The ligand transfer F* + SiHCl(CH3)2 → H* + SiFCl(CH3)2, which hands H to a top Si atom (originally bonded to 3 O and 1 F) on amorphous SiO<sub>2</sub> film surface carrying 4.1 fluorine atoms per nm² (lateral cell area of 1.45 nm²) was studied in transition-state theory on rev-vdW-DF2//r2SCAN+rVV10 (remark: r2SCAN+rVV10 missed its lab check on barriers; one patch of a glass that a learned potential made; the surface is metastable, as it has a lower form), where its base-10 logarithm of the forward rate per unoccupied site in s⁻¹, from the gas at 1 Torr, 150 °C equals -16.5, its base-10 logarithm of the forward rate per unoccupied site in s⁻¹, from the gas at 1 Torr, 250 °C equals -13.3, its base-10 logarithm of the forward rate per unoccupied site in s⁻¹, from the gas at 1 Torr, 350 °C equals -11.0, its log10 of the rate constant (s⁻¹) from the adsorbed state at 150 °C equals -8.8, its log10 of the rate constant (s⁻¹) from the adsorbed state at 250 °C equals -4.9 and its log10 of the rate constant (s⁻¹) from the adsorbed state at 350 °C equals -2.2.